Crystal  Symmetry  System  Method  Remark  Result
HfSiO4  I41/amd  Y on Hf's site, charge 0, spin 1/2, about C1 symmetry, nucleus: O with 1 Si at 1.64 Å and 2 Hf at 2.14 to 2.26 Å, 2.66 Å from the atom with the most spin  HSE06  the defect's images may have set the spin's place  a_iso(¹⁷O) -5.30 MHz; ¹⁷O anisotropic hfi parameter (A∥ − a)/2 -2.58 MHz; eQV_zz/h at the ¹⁷O nucleus 3.41 MHz; η 0.82; integrated spin magnetization in the atom's Voronoi volume 0.013 electrons; site-projected net spin of s character (PAW sphere) 0.001 electrons
θ-Al2O3  C2/m  Ga on Al's site next to Mg on Al's site, charge +1, spin 1, on the Al site with 4 O at a mean 1.77 Å and the Al site with 6 O at a mean 1.93 Å, about C1 symmetry, nucleus: O with 3 Al at 1.77 to 1.87 Å, 2.63 Å from the atom with the most spin  PBEsol on HSE06 geometries  -  a_iso(¹⁷O) -3.46 MHz; ¹⁷O anisotropic hfi parameter (A∥ − a)/2 -6.08 MHz; eQV_zz/h at the ¹⁷O nucleus 2.90 MHz; integrated spin magnetization in the atom's Voronoi volume 0.076 electrons
monoclinic HfO2  P21/c  S on O's site next to interstitial F, charge 0, spin 1/2, on the O site with 3 Hf at a mean 2.08 Å, about C1 symmetry, nucleus: O with 3 Hf at 2.06 to 2.12 Å, 2.48 Å from the atom with the most spin  PBEsol on HSE06 geometries  this charge is never the stable one  a_iso(¹⁷O) -24.7 MHz; ¹⁷O anisotropic hfi parameter (A∥ − a)/2 -17.9 MHz; eQV_zz/h at the ¹⁷O nucleus -1.21 MHz; integrated spin magnetization in the atom's Voronoi volume 0.116 electrons
alpha-quartz GeO2  P3121  F on O's site next to Hf on Ge's site, charge 0, spin 1/2, about C1 symmetry, nucleus: O with 2 Ge at 1.74 to 1.77 Å, 1.77 Å from the atom with the most spin, the higher in isotropic coupling's size of 2 such  PBEsol on HSE06 geometries  this charge is never the stable one  a_iso(¹⁷O) -63.4 MHz; ¹⁷O anisotropic hfi parameter (A∥ − a)/2 -23.0 MHz; eQV_zz/h at the ¹⁷O nucleus -6.45 MHz; integrated spin magnetization in the atom's Voronoi volume 0.143 electrons
HfZrO4  Pc  Mg on Hf's site next to Si on Hf's site, polar orthorhombic phase, Hf and Zr in alternate (001) planes, charge -1, spin 1/2, about C1 symmetry, nucleus: O with 2 Hf at 2.08 to 2.15 Å, 1 Zr at 2.20 Å and 1 O at 2.34 Å, 2.34 Å from the atom with the most spin  HSE06  this charge is never the stable one  a_iso(¹⁷O) -41.7 MHz; ¹⁷O anisotropic hfi parameter (A∥ − a)/2 -35.7 MHz; eQV_zz/h at the ¹⁷O nucleus -2.10 MHz; η 0.34; integrated spin magnetization in the atom's Voronoi volume 0.211 electrons; site-projected net spin of s character (PAW sphere) 0.007 electrons
cubic Y2O3  Ia-3  Ca on Y's site next to Ca on Y's site, charge -1, spin 1/2, on the Y site with 6 O at a mean 2.28 Å and the Y site with 6 O at a mean 2.28 Å, about C1 symmetry, nucleus: O with 3 Y at 2.25 to 2.28 Å and 1 Ca at 2.31 Å, 2.93 Å from the atom with the most spin  PBEsol on HSE06 geometries  this charge is never the stable one  a_iso(¹⁷O) -5.13 MHz; ¹⁷O anisotropic hfi parameter (A∥ − a)/2 -14.0 MHz; eQV_zz/h at the ¹⁷O nucleus -1.32 MHz; integrated spin magnetization in the atom's Voronoi volume 0.093 electrons
MgO  Fm-3m  nitrogen-nitrogen pair (N_O–N_O), charge +3, spin 1/2, about C2v symmetry, nucleus: O with 6 Mg at 2.08 to 2.20 Å, 3.03 Å from the atom with the most spin, mean of 4 alike  PBEsol on HSE06 geometries  -  a_iso(¹⁷O) -4.29 MHz; ¹⁷O anisotropic hfi parameter (A∥ − a)/2 -1.87 MHz; eQV_zz/h at the ¹⁷O nucleus 0.63 MHz; integrated spin magnetization in the atom's Voronoi volume 0.010 electrons
β-Ga2O3  C2/m  calcium-vacancy pair (Ca_Ga–V_O), charge +3, spin 1, on the Ga site with 4 O at a mean 1.84 Å and the O site with 3 Ga at a mean 1.91 Å, about C1 symmetry, nucleus: O with 3 Ga at 1.84 to 1.98 Å, 2.55 Å from the atom with the most spin  HSE06  -  a_iso(¹⁷O) -14.2 MHz; ¹⁷O anisotropic hfi parameter (A∥ − a)/2 -10.5 MHz; eQV_zz/h at the ¹⁷O nucleus 3.46 MHz; η 0.06; integrated spin magnetization in the atom's Voronoi volume 0.119 electrons; site-projected net spin of s character (PAW sphere) 0.004 electrons